Computed values

[rev-vdW-DF2//r2SCAN+rVV10] H-Si(110) surface with each top Si atom singly terminated, etch step (*Si)(*SiH)2SiH + HCl(g) → (*SiH)2SiHCl + *SiH (HCl breaking the Si-Si back bond), 1.25 nm² surface cell (remark: not checked against measurements): pre-reaction adsorption energy (negative = favorable) = -0.15 eV, energy of reaction (infinitely separated reactants to product) = -0.39 eV